First-principles data

1. tetragonal Ir$_2$CoAl$_4$ (P4/mmm, tetragonal): DFT-r2SCAN formation energy per atom -0.82 eV atom⁻¹